Simulation summary

Calculations on the complex formed by a Ga vacancy and an In dopant on a Ga site (VGa–InGa) in monoclinic Ga2O3 (charge -1, spin 1, on the Ga site with 4 O at a mean 1.84 Å and the Ga site with 6 O at a mean 2.00 Å, about Cs symmetry, nucleus: O with 2 Ga at 1.98 Å, with the most spin) with r²SCAN on HSE06 geometries (remark: in a test radical the isotropic part was over 25% off the all-electron value) yield a ¹⁷O isotropic hyperfine coupling constant of -51.3 MHz and an anisotropic ¹⁷O hyperfine coupling constant b (A∥ = a + 2b) of -65.1 MHz.
Calculations on the complex formed by an O vacancy and a La dopant on a Hf site (VO–LaHf) in hafnon (HfSiO4) (charge +2, spin 1/2, about C1 symmetry, nucleus: O with 1 Si at 1.65 Å and 2 Hf at 2.16 to 2.28 Å, 2.28 Å from the atom with the most spin) with PBEsol on HSE06 geometries (remark: the defect's images may have set the spin's place) yield a ¹⁷O isotropic hyperfine coupling constant of -31.2 MHz, an anisotropic ¹⁷O hyperfine coupling constant b (A∥ = a + 2b) of -44.8 MHz, an oxygen-17 quadrupole coupling constant (QCC) of 3.17 MHz and a spin-up minus spin-down electron count in the atom's Voronoi cell of 0.281 electrons.
Calculations on the complex formed by a Ta dopant on a Hf site and a Sn dopant on a Hf site (TaHf–SnHf) in monoclinic HfO2 (space group P2_1/c) (charge 0, spin 1/2, about C1 symmetry, nucleus: O with 3 Hf at 2.14 to 2.21 Å and 1 Sn at 2.21 Å, 2.21 Å from the atom with the most spin) with r²SCAN on HSE06 geometries (remark: this charge is never the stable one; in a test radical the isotropic part was over 25% off the all-electron value) yield a ¹⁷O isotropic hyperfine coupling constant of -79.9 MHz and an anisotropic ¹⁷O hyperfine coupling constant b (A∥ = a + 2b) of -10.0 MHz.
Calculations on a Ge dopant on a La site (GeLa) in A-La2O3 (charge -2, spin 1/2, about C1 symmetry, nucleus: O with 5 La at 2.39 to 2.81 Å, 3.43 Å from the atom with the most spin) with HSE06 (remark: this charge is never the stable one) yield a ¹⁷O isotropic hyperfine coupling constant of -9.53 MHz, an anisotropic ¹⁷O hyperfine coupling constant b (A∥ = a + 2b) of -2.34 MHz, an oxygen-17 quadrupole coupling constant (QCC) of 1.63 MHz, a η of 0.22, a spin-up minus spin-down electron count in the atom's Voronoi cell of 0.024 electrons and a PAW-sphere s spin population of the atom of 0.001 electrons.
Calculations on the complex formed by a F dopant on an O site and a C dopant on an O site (FO–CO) in α-Al2O3 (charge 0, spin 1/2, about C1 symmetry, nucleus: O with 4 Al at 1.84 to 1.97 Å, 2.86 Å from the atom with the most spin) with HSE06 yield a ¹⁷O isotropic hyperfine coupling constant of -13.2 MHz, an anisotropic ¹⁷O hyperfine coupling constant b (A∥ = a + 2b) of -3.32 MHz, an oxygen-17 quadrupole coupling constant (QCC) of 2.41 MHz, a η of 0.70, a spin-up minus spin-down electron count in the atom's Voronoi cell of 0.021 electrons and a PAW-sphere s spin population of the atom of 0.002 electrons.
With r²SCAN on HSE06 geometries, we obtain for the complex formed by the H interstitial and a Ta dopant on a Hf site (H_i–Ta_Hf) in ordered Hf0.5Zr0.5O2 (space group Pc) (polar orthorhombic phase, Hf and Zr in alternate (001) planes, charge -1, spin 1/2, about C1 symmetry, nucleus: O with 1 Ta at 2.12 Å, 2 Zr at 2.19 to 2.23 Å and 1 Hf at 2.26 Å, 2.12 Å from the atom with the most spin) (remark: in a test radical the isotropic part was over 25% off the all-electron value) a ¹⁷O isotropic hyperfine coupling constant of -3.18 MHz and an anisotropic ¹⁷O hyperfine coupling constant b (A∥ = a + 2b) of -4.18 MHz.
Calculations on Ga on Mg's site next to a vacancy of Mg in MgO (space group Fm-3m) (charge 0, spin 1/2, about Cs symmetry, nucleus: O with 6 Mg at 2.08 to 2.15 Å, 2.95 Å from the atom with the most spin) with r²SCAN on HSE06 geometries (remark: HSE06, which gave the structure, may spread the hole too far; in a test radical the isotropic part was over 25% off the all-electron value) yield a ¹⁷O isotropic hyperfine coupling constant of -2.69 MHz and an anisotropic ¹⁷O hyperfine coupling constant b (A∥ = a + 2b) of -4.64 MHz.
Calculations on F on O's site next to Y on Ge's site in alpha-quartz GeO2 (space group P3121) (charge -1, spin 1/2, about C1 symmetry, nucleus: O with 2 Ge at 1.74 to 1.79 Å, 1.79 Å from the atom with the most spin) with DD-PBE0 on HSE06 geometries (remark: this charge is never the stable one) yield a ¹⁷O isotropic hyperfine coupling constant of -93.5 MHz, an anisotropic ¹⁷O hyperfine coupling constant b (A∥ = a + 2b) of -24.3 MHz, an oxygen-17 quadrupole coupling constant (QCC) of -6.84 MHz and a spin-up minus spin-down electron count in the atom's Voronoi cell of 0.144 electrons.